formula; space group; functional; result
ordered LiIn0.5Ga0.5S2; I-4, no. 82; DFT-r2SCAN; average electron effective mass 0.35 m0
Ti2WAl3; P-3m1, no. 164; DFT-PBEsol; bulk resistivity at room temperature 26.9 uOhm cm